Simulation summary

| crystal | space group | functional | remark | result |
|---|---|---|---|---|
| Li5NiF8 | Cmmm | r2SCAN+U | - | electric field gradient (EFG) Vzz at nickel nuclei -12.6 ×10²¹ V/m²; ηQ(Ni) 0.02; Ni quadrupolar coupling constant CQ (absolute value) 49.3 MHz; highest ν_NQR(Ni) 24.7 MHz |
| Ba₂NiTaO₆ | Fm3̄m | r2SCAN+U | - | 400–700 nm absorption cross section per volume of a sphere in water in the small-particle limit 3.5 μm²/μm³; 700–1350 nm absorption cross section per volume of a sphere in water in the small-particle limit 29 μm²/μm³ |
| Ca₄SiBi | C2/c | HSE06 | - | calculated electronic band gap 0.00 eV |
| La₅Ir₂Pt₂ | Cmce | r²SCAN | - | perceptual lightness L* 76; CIELAB a* (+ red, − green) 4; CIELAB yellow-blue coordinate b* 3; C*ab 5 |
| NaCaTaO4 | Cmcm | r²SCAN | - | electric field gradient (EFG) Vzz at sodium nuclei -2.12 ×10²¹ V/m²; ηQ(Na) 0.45; Na quadrupolar coupling constant CQ (absolute value) 5.33 MHz; highest ν_NQR(Na) 2.76 MHz; electric field gradient (EFG) Vzz at calcium nuclei -2.04 ×10²¹ V/m²; ηQ(Ca) 0.89 |
| Hf₁₀FeSnSb₄ | I422 | r²SCAN | - | E_form -0.48 eV atom⁻¹ |
| Y₂AuGa₃ | Fmmm | r²SCAN | - | 4p-projected electron count per Ga site in the occupied bands 2.4; band center ε_4p − EF of occupied Ga states -2.86 eV |
| InSbS₄ | Imma | r2SCAN shifted to the HSE06 gap | - | calculated energy difference ΔE (absorption onset minus band gap) 0.95 eV; optical absorption edge at 10 μm⁻¹ (direct transitions only) 3.45 eV; coefficient of direct absorption for 589 nm light 3.2 per μm; photovoltaic efficiency limit of a 0.5 μm film from direct optical transitions 12.7 % |
| Nb₅MnRu₁₀B₄ | P4/m | r2SCAN + SOC | - | spin magnetisation 0.13 T |
| FeCr2TiO6 | P1 | HSE06 | - | calculated electronic band gap 2.14 eV |
| C₂₈H₃₂ClCuN₈S₄ | I4̄ | r2SCAN+rVV10 | - | density-of-states mass of conduction electrons 7.2 m0; conduction-band effective DOS at room temperature 4.8e+20 per cm³; spacing of the two lowest CBs 0.03 eV; mh 29 m0; mh* (DOS) 8.6 m0; effective density of states for holes at room temperature 6.4e+20 per cm³ |
| Mg4AuGa | R-3m | r²SCAN | - | imaginary part of the dielectric constant due to interband transitions at 0.5 eV 96; imaginary part of the dielectric constant due to interband transitions at 0.75 eV 57; imaginary part of the dielectric constant due to interband transitions at 1 eV 38; imaginary part of the dielectric constant due to interband transitions at 1.25 eV 21; imaginary part of the dielectric constant due to interband transitions at 1.5 eV 14; imaginary part of the dielectric constant due to interband transitions at 2 eV 5.9 |
| AgCoTe₂ | R3̄m | r2SCAN+rVV10 | - | imaginary part of the dielectric constant due to interband transitions at 3 eV 12; imaginary part of the dielectric constant due to interband transitions at 5 eV 8.9 |
| Ba₂TiSeS₃ | Immm | r2SCAN+rVV10 | - | Pugh's ductility index (B/G) 2.03; longitudinal sound velocity 4.75 km s⁻¹; speed of sound (transverse waves) 2.59 km s⁻¹; average sound velocity 2.89 km s⁻¹; characteristic Debye temperature Θ 289 K; κL,min 0.62 W/(m K) |
| V₁₃Ga₃ | Amm2 | r²SCAN | - | log-log slope of magnetic moment versus volume 3.74; bulk modulus 144 GPa |
| perovskite potassium cobalt trifluoride | Pm3̄m | r2SCAN+U | - | C11 150 GPa; C12 48.2 GPa; C44 33.3 GPa |
| HfOS (hafnium oxysulfide) | P4/nmm | r²SCAN | - | ⟨q_Bader⟩(Hf) 2.51 e; ⟨q_Bader⟩(O) -1.34 e; ⟨q_Bader⟩(S) -1.17 e |
| Co₃Ga₂Ge₂ | Immm | r²SCAN | - | imaginary part of the dielectric constant due to interband transitions at 3 eV 9.7; imaginary part of the dielectric constant due to interband transitions at 5 eV 14 |
| Pd₂As₂O₇ | C2/c | r2SCAN + SOC | - | valence-band spin splitting 0.00 meV; valence-band spin-splitting strength αv 0.00 eV Å; SOC-induced conduction-band spin splitting 0.00 meV; spin-splitting strength α in the conduction band 0.00 eV Å |
| C₁₄H₁₅BrO | P2₁ | r2SCAN+rVV10 | - | 2p-projected electron count per C site in the occupied bands 2.9; DOS-weighted average of E − E_VBM over occupied C 2p states -4.46 eV; 1s-projected electron count per H site in the occupied bands 0.7; DOS-weighted average of E − E_VBM over occupied H 1s states -5.00 eV; 2p-projected electron count per O site in the occupied bands 4.6; DOS-weighted average of E − E_VBM over occupied O 2p states -3.07 eV |
| Ba₄Cu₃Ga | Pmm2 | r²SCAN | - | unscreened free-electron (Drude) plasma energy 2.58 eV; lowest bare plasma energy over all polarisations 1.81 eV; first (lowest) plasmon energy 8.30 eV; −ε1/ε2 at 633 nm 0.30; opaque-surface solar absorptance α_sol 46 %; visible transmittance T_vis at a film thickness of 10 nm 38 % |
| Cs₄Np₃VS₈ | R3̄m | r2SCAN+rVV10 | - | saturation magnetization 0.36 T; spin polarization P at the Fermi energy 100 % |
| C₁₈H₁₆N₂O | P1̄ | HSE06 | - | calculated direct band gap 2.93 eV; calculated Eg^SOC 2.85 eV |
| Sr₂MgIn₄Al₃ | P4̄m2 | r²SCAN | - | imaginary part of the dielectric constant due to interband transitions at 0.5 eV 33; imaginary part of the dielectric constant due to interband transitions at 0.75 eV 20; imaginary part of the dielectric constant due to interband transitions at 1 eV 16; imaginary part of the dielectric constant due to interband transitions at 1.25 eV 24; imaginary part of the dielectric constant due to interband transitions at 1.5 eV 23; imaginary part of the dielectric constant due to interband transitions at 2 eV 33 |
| Mg₆Sn₂Ge | P3̄m1 | r2SCAN + SOC | - | r²SCAN bandgap including SOC 0.11 eV |
| AgAuSe4 | P2/c | r²SCAN | - | Pugh's ductility index (B/G) 2.07; longitudinal sound velocity 2.92 km s⁻¹; speed of sound (transverse waves) 1.58 km s⁻¹; average sound velocity 1.76 km s⁻¹; characteristic Debye temperature Θ 182 K; κL,min 0.41 W/(m K) |
| Li4PtHgGe2 | P-4m2 | r²SCAN | - | atomic volume 15.0 Å^3/atom |
| Y₂Ni₂Ge | C2/c | r²SCAN | metallic, and in good metals electrons carry most of the heat | Pugh's ductility index (B/G) 2.67; longitudinal sound velocity 4.78 km s⁻¹; speed of sound (transverse waves) 2.39 km s⁻¹; average sound velocity 2.68 km s⁻¹; characteristic Debye temperature Θ 304 K; κL,min 0.77 W/(m K) |
| BaIn₂CrF₈ | P1̄ | r2SCAN+U | - | avg. spin mag. moment per Cr (own + induced) 4 Bohr magnetons |
| Gd₂Y₃S₆ | C2/m | r²SCAN | - | E_form -2.35 eV atom⁻¹ |
| Sc₈GeAs₃Te₄ | R3̄m | r²SCAN | - | Te 5p PDOS at EF (states/eV/Te atom) 0.071 |
| Pd₁₄CuGa | Amm2 | r²SCAN | - | magnetic moment per atom 0.21 μB per atom |